Simulation summary

| Compound | Symmetry | Theory | Remark | net spin moment [Bohr magnetons per atom] |
|---|---|---|---|---|
| trigonal BaCrPO6 | P312, trigonal | WC | - | 0.11 |
| cubic Sr2TiRuO6 | Fm-3m, cubic | WC | doubtful: the run may have ended in a false, metastable or unconverged electronic or spin state | 0.00 |
| orthorhombic VFeIrNi | Pmmm, orthorhombic | HLE17 | doubtful | 0.32 |
| orthorhombic NbMoCo3Al3 | Pmm2, orthorhombic | DFT-PBEsol | - | 0.22 |